Compound & Case & Method & Remark & ΔE_seg for the preferred segregation site, vs an interstitial site in bulk IrAl (<0 = bound) [eV] \\
\hline
interstitial N at the Σ3 (112)[1-10] symmetric tilt grain boundary in CsCl-type IrAl & one solute atom per 0.88 nm² & PBEsol & not checked against measurements & -1.73 \\